First-principles data

brucite Mg(OH)2 (P-3m1) was studied in hybrid DFT (HSE06), where its computed minimum vertical gap between the valence and conduction bands equals 6.49 eV.